DFT results

Within harmonic transition-state theory on rev-vdW-DF2, CH3C(C)CH3* → CH3C(C)CH2* + H* on W(110) (remark: this method missed its lab check on barriers) is found to have a log10 of the forward rate constant in s⁻¹ at 200 °C of 8.7, a log10 of the forward rate constant in s⁻¹ at 300 °C of 9.3, a log10 of the forward rate constant in s⁻¹ at 400 °C of 9.8 and a log10 of the reverse reaction rate per site in s⁻¹ at unit coverages and 300 °C of 3.0.
Within LAK ΔSCF on r²SCAN geometries, a Zn atom (neighbours O at 1.96, 2.08 and 2.12 Å; H at 1.62 Å; nearest metal Zn at 2.88 Å; 1.62 Å from the defect) at an O vacancy holding one H (charge -1; as H on metal; the missing O was bonded to 1 In, 1 Ga and 1 Zn; nearest metals Ga at 1.4 Å, In at 1.7 Å, Zn at 2.2 Å, Zn at 3.3 Å and In at 3.5 Å) in amorphous InGaZnO4 (remark: not checked against measurements; a learned potential made the glass; metals trap two of the electrons, and in HSE06 such forms are almost never as stable as charge +1; without the cell's charged background, about 0.2 eV higher per unit of positive charge) is found to have a Zn 2p BE shift vs. mean Zn BE of the defect-free film of 0.03 eV.
Within HSE06 on r²SCAN geometries, an O atom (bonded to 1 In, 1 Ga and 2 Zn at 1.87 to 2.21 Å) in amorphous In-Ga-Zn oxide (In:Ga:Zn = 2:2:1) (defect-free, quenched sample 1) (remark: such values missed their lab check; a learned potential made the glass) is found to have a ¹⁷O NMR quadrupolar coupling parameter C_Q of 3.51 MHz.
Within r²SCAN+rVV10, non-polar orthorhombic (Pbcn) HfO2 (clamped to the polar phase's (011) plane at +2% biaxial strain, in its own lowest orientation) is found to have a mean Bader charge on Hf atoms of 2.74 e and a mean Bader charge on O atoms of -1.37 e.
Within DFT-HSE06, Ta at an interstitial site in tetragonal SnO (remark: a lower state may be missing; this method missed its lab check) is found to have a lower end of the stable charge-state range of 0.00 e.
Gd,Ce-codoped t-HfO2 (P42/nmc) with 6.25% Gd and 3.12% Ce on the cation sublattice and 1.56% of O sites vacant for charge compensation (fully relaxed, single Hf29Gd2CeO63 SQS) was studied in DFT (LDA) (remark: the same calculation in r2SCAN+rVV10 missed its lab check; the cell is held, and may deform if free; linear only in small fields), where its average low-frequency dielectric constant at constant strain equals 38.1, its smallest principal static relative permittivity, strain-clamped equals 23.0, its intermediate principal static dielectric constant at constant strain equals 38.4 and its largest principal low-frequency dielectric constant, clamped (fixed strain) equals 52.9.
Within transition-state theory on optB88-vdW//r²SCAN+rVV10, the reaction [CH3O3S]* + Ru(EtCp)2 → EtCp* + [CH3O3S]Ru(EtCp) (Ru(EtCp)2 = bis(ethylcyclopentadienyl)ruthenium) at a full inhibitor layer of methanesulfonic acid (bound by MeSO3H → CH3SO3* + ½ H2; 5.4 per nm²) on clean Cu(111) (1.48 nm² supercell, gas pressure 10 Pa) (remark: not checked against measurements; a higher saddle may lie on the way; a surface atom is drawn up, over an unknown barrier; an inhibitor lifts off the surface, over an unknown barrier; from a constrained structure, not a true saddle; the reference layer relaxed to a lower form; the true top may be higher; with estimated vibrations) is found to have a log10 of the net rate per site in s⁻¹ at 150 °C, for this reaction in the absence of competing ones of -32.4, a log10 of the net rate per site in s⁻¹ at 250 °C, for this reaction in the absence of competing ones of -26.3 and a log10 of the net rate per site in s⁻¹ at 350 °C, for this reaction in the absence of competing ones of -22.1.
An O atom (bonded to 3 In; to 4 In without the defect; 2.63 Å from the defect) at interstitial H (charge -1; as a hydroxyl; nearest metals In at 2.6 Å, Zn at 2.6 Å, In at 2.7 Å, In at 2.8 Å and Zn at 2.9 Å) in amorphous oxide with a metal composition of In:Ga:Zn = 10:1:1 was studied in DFT-r2SCAN (remark: not checked against measurements; a learned potential made the glass; it may ionize in a larger cell; metals trap two of the electrons, and in HSE06 such forms are almost never as stable as charge +1; without the cell's charged background, about 0.2 eV higher per unit of positive charge; with the core hole its sign may differ), where its initial-state ΔBE(O 1s) vs. the O mean in the defect-free film equals -0.33 eV and its initial-state ΔBE(O 1s) vs. the same atom without the defect equals -0.45 eV.
Within DFT (LDA), polar orthorhombic ZrO2 (space group 29) with cation-site In at 6.25% and compensating O vacancies on 1.56% of the O sublattice ((111) thin film under +2% biaxial strain, one quasirandom Zr30In2O63 supercell) (remark: not checked against measurements) is found to have an a-axis lattice constant of 5.261 angstrom, a lattice constant b of 5.064 angstrom and a lattice parameter c of 5.072 angstrom.
Within r²SCAN+rVV10//rev-vdW-DF2, the reaction Al(CH3CH(CH2)CH3)3* → Al(CH3CH(CH2)CH3)2* + CH3CH(CH2)CH3* on Al-terminated θ-CuAl2(001) (remark: this method puts whole depositions too far uphill) is found to have a surface reaction energy ΔE, each adsorbate in its own cell of -0.08 eV.
Within RPBE//rev-vdW-DF2, the dissociation step *Al(C2H5)3Cl → *Al(C2H5)2Cl + *C2H5 on the (110) facet of CoAl terminated by both Al and Co (remark: this method puts whole depositions too far uphill) is found to have a surface reaction energy ΔE, each adsorbate in its own cell of -1.04 eV.
Within r²SCAN+rVV10, polar orthorhombic (Pca21) Hf0.5Zr0.5O2 with C on 3.12% of the cation sites (unstressed, a single quasi-random Zr16Hf15CO64 supercell, uniform P reversal in which polar and spacer layers trade places) (remark: not checked against measurements) is found to have an activation barrier for ferroelectric switching of 82.1 meV per formula unit, an energy difference between the reversed and initial states at fixed dopant positions of 58.5 meV per formula unit and a Ps along c (ΔP/2) of 47.3 μC/cm².
Within ωB97M-V//r²SCAN+rVV10, the reaction GaCl* + F* + HCl(g) → GaCl2* + HF(g) at a top Ga atom (originally bonded to 5 F) on amorphous GaF3 (1.39 nm² cell) (remark: not checked against measurements; a state may be metastable; one site of one small amorphous model) is found to have a reaction energy of ligand uptake of -0.10 eV.
polar orthorhombic HfO2 (space group 29) with cation-site Mg at 3.12% and compensating O vacancies on 1.56% of the O sublattice ((111) epitaxial film, biaxial strain of +2%, alloy modelled by one Hf31MgO63 SQS, spatially uniform switching where the spacer layers turn polar and the polar layers turn into spacers) was studied in HSE06 on r²SCAN+rVV10 geometries (remark: another path to the same state is lower), where its calculated bandgap energy (at the transition state) equals 5.62 eV.
the electron-induced dipolar dissociation of gaseous CdI2 into I⁻ and CdI⁺ was studied in PBE0-D3(BJ)//ωB97X-D3(BJ) (remark: not checked against measurements), where its thermochemical threshold at 0 K equals 8.03 eV.
An O atom (bonded to 2 Ga and 2 Zn; 2.79 Å from the defect) at interstitial H (charge -1; as H on metal; nearest metals Zn at 1.6 Å, Ga at 2.4 Å, Zn at 2.8 Å, Zn at 2.9 Å and Zn at 3.0 Å) in amorphous oxide with a metal composition of In:Ga:Zn = 1:3:6 was studied in LAK on r²SCAN geometries (remark: such values missed their lab check; a learned potential made the glass; usually not the lowest form at this charge), where its ¹⁷O NMR quadrupolar coupling parameter C_Q equals -2.51 MHz.